r2SCAN+rVV10 gives AlCl3 adsorbed on bare Al(111) (coverage 0.91 per nm², intact) a surface distortion energy of 0.10 eV, a distortion energy of the adsorbate, E_dist,ads of 1.43 eV, a ΔE_int of the deformed adsorbate and slab of -2.75 eV, a nonlocal dispersion component of E_ads of -0.31 eV, a ΔZPE of adsorption of 0.01 eV and a maximum adsorbate vibrational wavenumber (harmonic approximation) of 531 cm^-1.

rev-vdW-DF2 gives F2 adsorbed on bare W(110) (coverage 0.88 per nm², reacted: split into 2 × F (on W), 1 F-F bond opened) (remark: the same calculation in r2SCAN+rVV10 missed its lab check) an adsorption energy with surface reaction, referenced to the gas-phase molecule (exothermic negative) of -7.86 eV.